Calculated properties

With r²SCAN+SOC, we obtain for a neutral Zr-on-Hf antisite in HfZr2 [P6/mmm] (36-atom cell) a density of states within about 0.4 eV of the Fermi level of 0.828 states/eV per atom.

With optB88-vdW, we obtain for ordered Hf<sub>2</sub>NiAs<sub>0.25</sub>P<sub>0.75</sub> [Cm] a density of states within about 0.4 eV of the Fermi level of 0.662 states/eV per atom.

Calculations on HfTiSi [Pnma] with hybrid DFT (HSE06) yield a density of states within about 0.4 eV of the Fermi level of 0.594 states/eV per atom.

Calculations on NbCrP [P31m] with AM05 yield a density of states within about 0.4 eV of the Fermi level of 0.851 states/eV per atom and a largest spin moment on one atom of 0.002 μB.

With DFT-PBEsol, we obtain for Zr<sub>4</sub>ZnGaC<sub>2</sub> [P-6m2] a density of states within about 0.4 eV of the Fermi level of 0.585 states/eV per atom.

With mBEEF, we obtain for a neutral F vacancy (site 1 of 2) in Ba2AuTe2F2 [P-4m2] (28-atom cell) a density of states within about 0.4 eV of the Fermi level of 0.417 states/eV per atom.

With DFT-PBEsol, we obtain for Ti2BiSb [P21] a density of states within about 0.4 eV of the Fermi level of 0.650 states/eV per atom and an energy of mixing from TiBi and TiSb in the P213 structure of 8.018 meV/atom.

With DFT-PBEsol, we obtain for a neutral Al vacancy (next to 6 Al, 7 Cu and 1 Zr) in ZrCu7Al5 [C2] (26-atom cell) a density of states within about 0.4 eV of the Fermi level of 0.383 states/eV per atom.

With OFR2, we obtain for W<sub>2</sub>MoSi<sub>5</sub>C<sub>8</sub> [R3m] a density of states within about 0.4 eV of the Fermi level of 0.332 states/eV per atom.

With DFT-PBEsol, we obtain for Pb replacing In in Ca<sub>2</sub>PdIn [P4/mmm] (1/8 substitution) a density of states within about 0.4 eV of the Fermi level of 0.520 states/eV per atom.

Calculations on NbMo<sub>3</sub>S<sub>8</sub> [Cm] with DFT (r2SCAN) yield a density of states within about 0.4 eV of the Fermi level of 0.280 states/eV per atom.

With DFT (r2SCAN), we obtain for Ta replacing Ca (site 2 of 2) in CaPd<sub>3</sub>Si<sub>2</sub> [Imm2] (1/6 substitution) a density of states within about 0.4 eV of the Fermi level of 0.420 states/eV per atom.

Calculations on La2Pd4Zn3Hg [C222] with r²SCAN+SOC yield a density of states within about 0.4 eV of the Fermi level of 0.471 states/eV per atom.

With DFT-PBEsol, we obtain for N replacing Se in La<sub>5</sub>GaSe<sub>4</sub> [I4/m] (1/12 substitution) a density of states within about 0.4 eV of the Fermi level of 0.485 states/eV per atom.

With vdW-DF-cx, we obtain for Cr3C2 [Cmcm] a density of states within about 0.4 eV of the Fermi level of 0.783 states/eV per atom.

With r²SCAN-L, we obtain for TiFe<sub>2</sub>Co<sub>5</sub> [I4/mmm] (remark: doubtful) a density of states within about 0.4 eV of the Fermi level of 0.847 states/eV per atom, a spin polarisation near the Fermi level of -44.90 % and a largest spin moment on one atom of 2.697 μB.